Task: estimate the r2SCAN+U result for Nd5Fe2O12 (C2).
Answer: ΔHf -2.9 eV atom⁻¹

Task: estimate the DFT (r2SCAN) result for BiTh2N2 (I4/mmm).
Answer: ΔHf -1.7 eV atom⁻¹

Task: estimate the DFT (r2SCAN) result for Ca2SiO3(OH)2 (Pbca).
Answer: ΔHf -2.7 eV atom⁻¹

Task: estimate the r2SCAN+rVV10 result for Re₃SiAs₆ (I4/mmm).
Answer: ΔHf -0.1 eV atom⁻¹

Q: What does DFT-PBE give for LiBOF2 (Cc)?
A: The ΔHf is -2.8 eV atom⁻¹.

Q: What does DFT (r2SCAN) give for CaAs (calcium arsenide) (P-62m)?
A: The ΔHf is -1.3 eV atom⁻¹.

Q: What does DFT-PBE give for Lu₂VW₂Si₄ (lutetium vanadium tungsten silicide) (P2₁/c)?
A: The ΔHf is -0.6 eV atom⁻¹.

Task: estimate the DFT (r2SCAN) result for La₃MnGaSe₇ (lanthanum manganese gallium selenide) (P6₃).
Answer: ΔHf -1.8 eV atom⁻¹

Q: What does DFT-PBE give for BaRh₂B₂C (I4/mmm)?
A: The ΔHf is -0.2 eV atom⁻¹.

Q: What does HSE06+D3 give for MnSc2CrN4 (C2)?
A: The ΔHf is -1.4 eV atom⁻¹.

Task: estimate the r2SCAN+U result for KCrF5 (C2/c).
Answer: ΔHf -2.9 eV atom⁻¹

Task: estimate the DFT (r2SCAN) result for Lu₂Au intermetallic (Pnma).
Answer: ΔHf -0.7 eV atom⁻¹

Q: What does DFT (r2SCAN) give for Li₂TeCl₆ (P-31m)?
A: The ΔHf is -1.3 eV atom⁻¹.

Q: What does r2SCAN+rVV10 give for Cs₂AuOBr (C222₁)?
A: The ΔHf is -1.3 eV atom⁻¹.

Q: What does DFT (r2SCAN) give for CaGeF₆ (Pna2₁)?
A: The ΔHf is -3.3 eV atom⁻¹.

Task: estimate the r2SCAN+rVV10 result for CsRbCl (cesium rubidium chloride) (P4/nmm).
Answer: ΔHf -1.5 eV atom⁻¹